Ba1 Ge2 La1 Rh2 in P4mm, no. 99 | LDA | mean density of states in a window of roughly ±0.2 eV centred on EF: 0.628 states/eV per atom
C2 Ta2 W1 Zr1 in P3m1, no. 156 | rSCAN | mean density of states in a window of roughly ±0.2 eV centred on EF: 0.198 states/eV per atom
Co1 Fe1 Si2 Sr1 in I-4m2, no. 119 | MS-B86bl | mean density of states in a window of roughly ±0.2 eV centred on EF: 0.582 states/eV per atom
Bi3 Ga1 Hf2 in P-4m2, no. 115 | PBEsol | mean density of states in a window of roughly ±0.2 eV centred on EF: 0.455 states/eV per atom
Mo2Co3Ag in P-6m2 | PBEsol | mean density of states in a window of roughly ±0.2 eV centred on EF: 0.975 states/eV per atom | spin polarization near the Fermi level: -4.82 % | GH: 67.76 GPa | Hill-averaged Young's modulus: 183.8 GPa | elastic stiffness constant C11: 311.0 GPa | elastic stiffness constant C12: 209.7 GPa
Ir1 Ru5 Ti2 in Amm2, no. 38 | r2SCAN+D3(BJ)-ATM | mean density of states in a window of roughly ±0.2 eV centred on EF: 1.045 states/eV per atom
Fe1 Ga1 In1 Mn1 in Pmmm, no. 47, -3% (010) biaxial strain, out-of-plane dimension fixed | HSE06 | mean density of states in a window of roughly ±0.2 eV centred on EF: 0.257 states/eV per atom | spin polarization near the Fermi level: 6.91 % | highest spin moment of any atom: 4.123 μ_B | ΔE vs. the undeformed cell: 22.54 meV per atom | mean in-plane stress σ∥ (positive = tensile): -7.881 GPa
Nb1 Ru3 Ti2 in P4/mmm, no. 123, in the unit cell of ZrTi2Ru3 | revTPSS | mean density of states in a window of roughly ±0.2 eV centred on EF: 0.612 states/eV per atom